With GGA-PBEsol, we obtain for AgK5Se3 in P-62m ((0001) plane strained biaxially by -1.5%) a volume of 34.6 Å³ per atom.